Formula; Space group; Case; Method; a-axis lattice constant [Å]; avg. dopant–NN distance (4 neighbors) [Å]; ΔV_atom/V_atom [%]
PdSe2; Pa-3; Sb substituting for Se, 1 in 16; DFT (r2SCAN); 6.258; 2.632; 1.009